| formula | case | method | remark | q (E_VBM ≤ EF ≤ E_CBM, GaAs) [e] |
|---|---|---|---|---|
| an O vacancy with added 2 F near the interface of Al2O3 on As-terminated GaAs(001) | 1.8 Å into the amorphous Al2O3 from interface 1, the upper As-terminated (001) face of GaAs against Al2O3 | HISS | one site in one model; shallow levels aren't counted | 0.00 |